Rb2HgSnTe4 in I-42m
functional: r²SCAN+rVV10 and r²SCAN
remark: signs depend on the cell's orientation
piezoelectric strain coefficient (d14): 12.4 pC/N
piezoelectric strain coefficient (d36): 4.9 pC/N

La4Bi2O9 in P1
functional: r2SCAN
remark: signs depend on the cell's orientation
piezoelectric strain coefficient (d11): -8.0 pC/N
piezoelectric strain coefficient (d12): -6.3 pC/N
piezoelectric strain coefficient (d13): 1.0 pC/N
piezoelectric strain coefficient (d14): 26.2 pC/N
piezoelectric strain coefficient (d15): -9.2 pC/N
piezoelectric strain coefficient (d16): 9.6 pC/N

CuNi2TeO6 in P1
functional: r²SCAN+U and HSE06
remark: signs depend on the cell's orientation
piezoelectric strain coefficient (d11): 1.4 pC/N
piezoelectric strain coefficient (d12): -1.5 pC/N
piezoelectric strain coefficient (d13): 0.2 pC/N
piezoelectric strain coefficient (d14): 1.0 pC/N
piezoelectric strain coefficient (d15): -3.0 pC/N
piezoelectric strain coefficient (d16): -2.0 pC/N

SbP3O9 in Cc
functional: r2SCAN
remark: signs depend on the cell's orientation
piezoelectric strain coefficient (d11): -0.8 pC/N
piezoelectric strain coefficient (d12): 12.1 pC/N
piezoelectric strain coefficient (d13): 2.6 pC/N
piezoelectric strain coefficient (d15): -16.5 pC/N
piezoelectric strain coefficient (d24): 2.9 pC/N
piezoelectric strain coefficient (d26): 3.0 pC/N

clinohedrite (CaZnSiO4·H2O)
functional: r2SCAN
remark: signs depend on the cell's orientation
piezoelectric strain coefficient (d31): 0.7 pC/N
piezoelectric strain coefficient (d32): -2.6 pC/N
piezoelectric strain coefficient (d33): 2.7 pC/N
piezoelectric strain coefficient (d35): -1.0 pC/N

Ag2Al2Te3Se in C2
functional: r²SCAN+rVV10 and r²SCAN
remark: signs depend on the cell's orientation
piezoelectric strain coefficient (d14): -2.0 pC/N
piezoelectric strain coefficient (d16): -3.7 pC/N
piezoelectric strain coefficient (d21): -3.4 pC/N
piezoelectric strain coefficient (d22): -0.6 pC/N
piezoelectric strain coefficient (d23): 3.7 pC/N
piezoelectric strain coefficient (d25): 2.8 pC/N

Mo2TeSe3 in P-6m2
functional: r²SCAN+rVV10 and r²SCAN
remark: signs depend on the cell's orientation
piezoelectric strain coefficient (d22): -0.4 pC/N

Cu2CdSiTeSe3 in Cm
functional: r2SCAN
remark: signs depend on the cell's orientation
piezoelectric strain coefficient (d31): -0.2 pC/N
piezoelectric strain coefficient (d32): -1.3 pC/N
piezoelectric strain coefficient (d33): 1.5 pC/N
piezoelectric strain coefficient (d35): -0.7 pC/N

Ge3N4 in I-43d
functional: r2SCAN
remark: signs depend on the cell's orientation
piezoelectric strain coefficient (d14): -1.5 pC/N

SrLaAl3O7 in Cmm2
functional: r2SCAN
remark: signs depend on the cell's orientation
piezoelectric strain coefficient (d15): 7.6 pC/N
piezoelectric strain coefficient (d24): -9.9 pC/N
piezoelectric strain coefficient (d31): 0.4 pC/N
piezoelectric strain coefficient (d32): -0.2 pC/N
piezoelectric strain coefficient (d33): 0.7 pC/N

Bi2MgTiO6 in P1
functional: r2SCAN
remark: signs depend on the cell's orientation
piezoelectric strain coefficient (d11): -26.6 pC/N
piezoelectric strain coefficient (d12): -13.4 pC/N
piezoelectric strain coefficient (d13): 15.1 pC/N
piezoelectric strain coefficient (d14): -14.6 pC/N
piezoelectric strain coefficient (d15): 55.3 pC/N
piezoelectric strain coefficient (d16): -19.4 pC/N

lepidocrocite (FeO(OH)) in Cmc21
functional: r²SCAN+U+rVV10 and HSE06
remark: signs depend on the cell's orientation
piezoelectric strain coefficient (d15): 0.5 pC/N
piezoelectric strain coefficient (d24): 10.7 pC/N
piezoelectric strain coefficient (d31): 0.1 pC/N
piezoelectric strain coefficient (d32): 6.0 pC/N
piezoelectric strain coefficient (d33): 0.4 pC/N

Bi3MnO7 in Pm
functional: r²SCAN+U and HSE06
remark: signs depend on the cell's orientation
piezoelectric strain coefficient (d11): 10.4 pC/N
piezoelectric strain coefficient (d12): 5.9 pC/N
piezoelectric strain coefficient (d13): -1.3 pC/N
piezoelectric strain coefficient (d15): 10.6 pC/N
piezoelectric strain coefficient (d24): 11.8 pC/N
piezoelectric strain coefficient (d26): 10.0 pC/N

BeCN2 in Cm
functional: r²SCAN+rVV10 and r²SCAN
remark: signs depend on the cell's orientation
piezoelectric strain coefficient (d11): -6.8 pC/N
piezoelectric strain coefficient (d12): 0.1 pC/N
piezoelectric strain coefficient (d13): 0.7 pC/N
piezoelectric strain coefficient (d15): 0.1 pC/N
piezoelectric strain coefficient (d24): 0.5 pC/N
piezoelectric strain coefficient (d26): 3.8 pC/N

Zr3WN6 in Cmc21
functional: r2SCAN
remark: signs depend on the cell's orientation
piezoelectric strain coefficient (d15): 2.0 pC/N
piezoelectric strain coefficient (d24): 4.6 pC/N
piezoelectric strain coefficient (d31): 0.3 pC/N
piezoelectric strain coefficient (d32): -2.4 pC/N
piezoelectric strain coefficient (d33): 2.1 pC/N

ZnGaAlTeSe3 in P1
functional: r²SCAN+rVV10 and r²SCAN
remark: signs depend on the cell's orientation
piezoelectric strain coefficient (d11): -0.7 pC/N
piezoelectric strain coefficient (d12): -0.1 pC/N
piezoelectric strain coefficient (d13): 0.3 pC/N
piezoelectric strain coefficient (d14): 1.8 pC/N
piezoelectric strain coefficient (d15): 1.0 pC/N
piezoelectric strain coefficient (d16): -0.3 pC/N